DFT results

CsLiTeBr4Cl2 in C2 by DFT-LDA => E_mix (ref. CsLiTeCl6 and CsLiTeBr6, both P312) -1.677 meV atom⁻¹